Calculated properties

With LAK on r2SCAN geometries, we obtain for an In atom (with a share of the trapped electrons; neighbours O at 2.08, 2.28, 2.34 and 2.40 Å; nearest metal Ga at 2.79 Å; 4.92 Å from the defect) at interstitial H (charge -1; as a hydroxyl; nearest metals Ga at 2.3 Å, Ga at 2.6 Å, Zn at 2.6 Å, Ga at 2.7 Å and In at 2.9 Å) in amorphous In-Ga-Zn-O (In:Ga:Zn = 3:2:1) (remark: such values missed their lab check, which had only other elements; a learned potential made the glass; it may ionize in a larger cell; metals trap two of the electrons, and in HSE06 such forms are almost never as stable as charge +1) a ¹¹⁵In nuclear quadrupole coupling constant (C_Q) of -310 MHz and an electric-field-gradient (EFG) asymmetry η of 0.60. With r2SCAN, we obtain for an In atom (bonded to 6 O at 2.09 to 2.31 Å) in amorphous In-Ga-O with In:Ga = 2:1 (defect-free, melt-quenched sample 3) (remark: such values missed their lab check, which had only other elements; a learned potential made the glass) a ¹¹⁵In nuclear quadrupole coupling constant (C_Q) of -121 MHz and an electric-field-gradient (EFG) asymmetry η of 0.41. With HSE06 on r2SCAN geometries, we obtain for an In atom (bonded to 4 O at 2.03 to 2.10 Å) in amorphous In-Zn-O with In:Zn = 2:1 (defect-free, melt-quenched sample 6) (remark: such values missed their lab check, which had only other elements; a learned potential made the glass) a ¹¹⁵In nuclear quadrupole coupling constant (C_Q) of 165 MHz. With LAK on r2SCAN geometries, we obtain for an In atom (bonded to 6 O; 3.20 Å from the defect) at an O vacancy (charge +2; the missing O was bonded to 3 In; nearest metals In at 2.3 Å, In at 2.4 Å, In at 2.4 Å, In at 3.2 Å and In at 3.5 Å) in amorphous In-Zn oxide (In:Zn = 5:1) (remark: such values missed their lab check, which had only other elements; a learned potential made the glass) a ¹¹⁵In nuclear quadrupole coupling constant (C_Q) of -107 MHz. With r2SCAN, we obtain for an In atom (bonded to 5 O and 1 H; to 6 O without the defect; 1.93 Å from the defect) at an O vacancy holding two H (charge 0; as two H on metals; the missing O was bonded to 3 In and 1 Zn; nearest metals In at 2.2 Å, Zn at 2.2 Å, In at 2.3 Å, In at 2.5 Å and Ga at 3.2 Å) in amorphous In-Ga-Zn-O (In:Ga:Zn = 4:1:1) (remark: such values missed their lab check, which had only other elements; a learned potential made the glass) a ¹¹⁵In nuclear quadrupole coupling constant (C_Q) of 64 MHz and an electric-field-gradient (EFG) asymmetry η of 0.59. With r2SCAN, we obtain for an In atom (bonded to 4 O; to 5 O without the defect; 2.52 Å from the defect) at an O vacancy holding one H (charge -1; as H on metal; the missing O was bonded to 4 In; nearest metals In at 2.0 Å, In at 2.5 Å, In at 2.5 Å, Ga at 2.7 Å and In at 3.2 Å) in amorphous In-Ga-Zn oxide (In:Ga:Zn = 10:1:1) (remark: such values missed their lab check, which had only other elements; a learned potential made the glass; it may ionize in a larger cell; metals trap two of the electrons, and in HSE06 such forms are almost never as stable as charge +1; includes a lasting rearrangement of the glass; the sign means little, as η is near 1) a ¹¹⁵In nuclear quadrupole coupling constant (C_Q) of 236 MHz and an electric-field-gradient (EFG) asymmetry η of 0.93. Calculations on an In atom (bonded to 6 O; to 5 O without the defect; 2.85 Å from the defect) at an O vacancy (charge +2; the missing O was bonded to 1 In and 2 Ga; nearest metals In at 2.2 Å, Ga at 2.4 Å, Ga at 2.8 Å, In at 2.9 Å and In at 3.4 Å) in amorphous In-Ga-O with In:Ga = 1:1 with LAK on r2SCAN geometries (remark: such values missed their lab check, which had only other elements; a learned potential made the glass; includes a lasting rearrangement of the glass) yield a ¹¹⁵In nuclear quadrupole coupling constant (C_Q) of 288 MHz.